Simulation summary

Formula	Space group	Theory	Remark	Result
rhombohedral GaBP2	R3m	PBEsol	-	lattice parameter along the a axis 3.509 Å; lattice constant c 17.58 Å; ρ_calc 3.786 g/cc; average nearest-neighbor distance ⟨d_NN⟩ 2.068 Å
antifluorite Mg2Sn	-	PBE	doubtful	density of states within about 0.2 eV of the Fermi energy 0.080 states/eV per atom